First-principles data

Formula; Symmetry; Case; Functional; Remark; Result
monoclinic Ni3AgSn3; Cm, no. 8; (010) slab, 10.2 Å thick; HSE06; -; N(E) within ~0.2 eV of EF 0.426 states/eV per atom
orthorhombic Ag2In; Pnma, no. 62; (010) slab, 4.2 Å thick; HSE06; doubtful; N(E) within ~0.2 eV of EF 0.244 states/eV per atom
Co4Ga3Ge; P4/mmm; -; LDA; -; "N(E) within ~0.2 eV of EF 0.676 states/eV per atom; spin polarization P close to the Fermi level 16.97 %; max. atomic spin moment ms 0.476 Bohr magnetons"
Sc2NiAl; -; (110) thin film, thickness: approx. 9 Å; LDA; -; N(E) within ~0.2 eV of EF 0.827 states/eV per atom
orthorhombic In5N2PAs2; Imm2, no. 44; -; LDA; -; N(E) within ~0.2 eV of EF 0.041 states/eV per atom
tetragonal RhPd8; I4/mmm, no. 139; (110) slab, 5.8 Å thick; vdW-DF2; doubtful; N(E) within ~0.2 eV of EF 2.196 states/eV per atom
hexagonal TiCu2; P6/mmm, no. 191; -; LDA; -; "N(E) within ~0.2 eV of EF 0.735 states/eV per atom; mean Fermi velocity ⟨vF⟩ 3.990 10⁵ m/s"
monoclinic Sc3Hf2ZrN6; C2/m, no. 12; (010) slab, 9.5 Å thick; TM; -; N(E) within ~0.2 eV of EF 0.490 states/eV per atom
tetragonal Au2In; I4/mcm, no. 140; (101) slab, 11.4 Å thick; r2SCAN; -; N(E) within ~0.2 eV of EF 0.360 states/eV per atom
Pt2In3; -; (0001) film, about 11 Å thick, with Zn for the outermost In; OFR2; -; N(E) within ~0.2 eV of EF 0.407 states/eV per atom
TiCuAl; P-6m2; (11-20) surface, 10.5 Å film; LDA; -; N(E) within ~0.2 eV of EF 1.050 states/eV per atom
cubic metallic silver (Ag); Fm-3m, no. 225; (311) slab, 4.9 Å thick; PBEsol; -; N(E) within ~0.2 eV of EF 0.268 states/eV per atom